Simulation summary

a-InGaZnO$_4$ at a low density of 4.75 g/cm³, O atom (neighbours Zn at 2.03 Å (which has 5 O), In at 2.04 Å (4 O), In at 2.13 Å (5 O); 2.52 Å from the defect) at an O vacancy (charge +2; the missing O was bonded to 3 In; nearest metals In at 2.2 Å, In at 2.3 Å, In at 2.6 Å, Ga at 3.3 Å and Zn at 3.7 Å) by r2SCAN ΔSCF (remark: not checked against measurements; a learned potential made the glass; includes a lasting rearrangement of the glass; without the cell's charged background, about 0.2 eV higher per unit of positive charge) -> O 1s binding energy relative to the average for oxygen in the defect-free film 0.25 eV
antipolar Pbca ZrO$_2$ co-doped with 6.25% Gd and 6.25% Sc on the cation sublattice and charge-compensated by 3.12% vacancies on the O sublattice, 0 GPa, Zr$_{28}$Gd$_2$Sc$_2$O$_{62}$ quasirandom supercell, single configuration by DFT (PBEsol) (remark: not checked against measurements; a more distorted form of the stress-free polar phase is lower) -> total energy relative to the ferroelectric orthorhombic phase (Pca21) -4.0 meV per formula unit
surface reaction H$_2$(ad) → 2 H(ad) on Mo(110) with coadsorbed CH$_2$CHCH$_2$ (1.8 nm⁻²), A = 1.12 nm² by rev-vdW-DF2 (remark: not checked against measurements) -> reaction energy relative to isolated adsorbed species, without coadsorbate interactions -1.11 eV
bare (0001) surface of α-Al$_2$O$_3$, N atom (bonded to 2 C and Hf, and to Al of the surface; one of 3 alike) of intact adsorbed Hf(NEtMe)4, at a coverage of 0.73/nm² by HSE06 ΔSCF on r2SCAN+rVV10 geometries (remark: its lab check passed, but had no case like this) -> N 1s binding energy (referenced to the vacuum level of the adsorbate-free surface, calibrated to one measured line) 403.54 eV